First-principles data

At the LDA (VWN) level, LaH2Br in R-3m shows a mean electron effective mass of 2.71 m_e.

According to MGGAC, MgHg2Zn2Te5 in R3m, no. 160 has a mean electron effective mass of 0.13 m_e.